cubic BaLaTaVO6 (space group F-43m) was studied in r²SCAN, where its formation energy from the elements equals -3.22 eV atom⁻¹.

Within r2SCAN+rVV10, the (201) face of tetragonal thorium gold bismuth arsenide (Th4AuBi2As) (space group P4/mmm) is found to have a work function φ of 3.46 eV.

Within r²SCAN, hexagonal ruthenium germanide (Ru3Ge) (space group P6_3/mmc) is found to have a volume per atom of 13.8 Å3/atom.

MoCrB4 (space group R3m) was studied in r²SCAN, where its volume per atom equals 8.4 Å3/atom.

MgGa2GeO6 (space group R-3m) was studied in r²SCAN, where its D_calc equals 5.20 g/cm^3, its ΔE vs. competing phases equals 188 meV atom⁻¹ and its cohesive energy Ec equals 4.86 eV atom⁻¹.

Within r²SCAN, tetragonal chromium osmium oxide (Cr2OsO6) (space group P4_2/mnm) is found to have a modulus of rigidity (G) of 112 GPa and a Young's modulus of 292 GPa.

The (11-21) face of hexagonal manganese iron germanide (Mn2Fe3Ge) (space group P6_3/mmc) was studied in r²SCAN, where its surface energy per unit area equals 1.78 J/m2.

Within r²SCAN, cubic scandium hafnium hydride (Sc3HfH8) (space group Pm-3m) is found to have a volume per atom of 8.9 Å3/atom.

Within r²SCAN, tetragonal copper niobium platinum sulfide (CuNbPtS4) (space group I-4) is found to have a net magnetic moment μ of 0.00 Bohr magnetons per atom.

Within HSE06, rhombohedral GeSe is found to have a calculated Eg of 0.65 eV. As measured, GeSe (orthorhombic distorted rocksalt, Pnma) has a band gap of 1.1 eV.

CdTe (space group Pa-3) was studied in r2SCAN+rVV10, where its calculated minimum direct band gap equals 0.55 eV. Experimentally, CdTe (β, F-43m) has a band gap of 1.44 eV (300 K).

Within r2SCAN+rVV10, tetragonal gallium ruthenium oxide (Ga2RuO6) (space group P4_2/mnm) (remark: the magnetic order is undecided) is found to have a net magnetic moment μ of 0.21 Bohr magnetons per atom.

Within r²SCAN, Nb3CrSb8 (space group Pm) is found to have a net magnetic moment μ of 0.00 Bohr magnetons per atom.

Within r²SCAN, tetragonal Ti2Fe2Co2SnGe (space group P-4m2) is found to have a volume per atom of 13.1 Å3/atom.

cubic V-Fe-Co compound V3FeCo4 (space group Im-3m) was studied in r2SCAN+rVV10, where its formation energy from the elements equals -0.10 eV atom⁻¹.

Within r2SCAN+rVV10, monoclinic gadolinium ruthenium oxide (Gd2RuO5) (space group C2/m) is found to have a D_calc of 7.60 g/cm^3, a ΔE vs. competing phases of 32 meV atom⁻¹ and a cohesive energy Ec of 6.53 eV atom⁻¹.